Computed values

| formula | space group | system | method | remark | result |
|---|---|---|---|---|---|
| CdSnAs<sub>2</sub> | Cm | same cell size and shape as HgSnAs<sub>2</sub> | HSE06 | - | density of states within about 0.2 eV of the Fermi energy 0.058 states/eV per atom |
| Y<sub>2</sub>ZnIn | Amm2 | - | AM05 | - | density of states within about 0.2 eV of the Fermi energy 1.030 states/eV per atom; ⟨v<sub>F</sub>⟩ 2.763 10⁵ m/s |
| NbS2 | R-3m | +1.2% biaxial strain in the (0001) plane | HSE06+D3(BJ) | - | density of states within about 0.2 eV of the Fermi energy 0.561 states/eV per atom; ⟨v<sub>F</sub>⟩ 4.943 10⁵ m/s |
| Nb<sub>2</sub>CoAl<sub>3</sub> | Cmmm | - | PBEsol | - | density of states within about 0.2 eV of the Fermi energy 0.668 states/eV per atom; spin polarization P close to the Fermi level -24.43 %; highest spin magnetic moment among all atomic sites 0.542 μ_B |
| Mg<sub>5</sub>PdIn | P4/mmm | - | PBEsol | - | density of states within about 0.2 eV of the Fermi energy 0.350 states/eV per atom |
| La<sub>4</sub>PtSe<sub>3</sub> | Cmmm | -1% [010] uniaxial strain | PBEsol | - | density of states within about 0.2 eV of the Fermi energy 0.675 states/eV per atom; energy relative to the unstrained structure 1.069 meV per atom; uniaxial tensile stress (negative in compression) -1.211 GPa |
| LuRuZn<sub>4</sub> | F-43m | - | rVV10 | doubtful: the average over energy may be far from the value at the Fermi level itself, and can even change the other way | density of states within about 0.2 eV of the Fermi energy 0.655 states/eV per atom |
| MoW<sub>2</sub>Al<sub>6</sub> | C222 | - | OFR2 | - | density of states within about 0.2 eV of the Fermi energy 0.710 states/eV per atom |